{"compound": "Sr₆ScAl(BO₃)₆", "space_group": "R-3, rhombohedral", "method": "r2SCAN", "crystallographic density Dx [g/cm3]": 4.19, "energy above the convex hull of competing phases [meV atom⁻¹]": -17, "atomisation energy per atom [eV/atom]": 6.48}
{"compound": "Lu₃GeS₂", "space_group": "Immm, orthorhombic", "method": "r2SCAN", "width of the hyperbolic energy window [eV]": 0.00, "C* (CIE L*C*h)": 2, "L*": 62, "a* value": -2, "yellowness (b*)": -1, "plasma energy (minimum over polarisation directions) [eV]": 4.25}
{"compound": "KCuO2", "space_group": "C2/m", "method": "r2SCAN+U", "crystallographic density Dx [g/cm3]": 3.81}
{"compound": "GeS₂F₁₂", "space_group": "Pnnm, orthorhombic", "method": "optB86b-vdW", "crystallographic density Dx [g/cm3]": 2.86, "energy above the convex hull of competing phases [meV atom⁻¹]": -50}
{"compound": "Sr₂Y₃N₃H₄", "space_group": "I4/mmm, tetragonal", "method": "HSE06", "calculated Eg [eV]": 1.39}
{"compound": "ZnGe2Se", "space_group": "R3m", "method": "HSE06 with spin-orbit coupling where it matters, over all directions", "effective mass of electrons [m_0]": 0.23}
{"compound": "YNi₄In₃O₁₄(10-14)", "space_group": "R-3m, rhombohedral", "system": "spin-unpolarized", "method": "r2SCAN+U", "remark": "may be polar", "γ_surf [J/m2]": 1.82}
{"compound": "Cs₂CdGeTe₄", "space_group": "C2/c, monoclinic", "method": "r2SCAN+rVV10", "modulus of rigidity (G) [GPa]": 5, "Young's modulus E [GPa]": 14}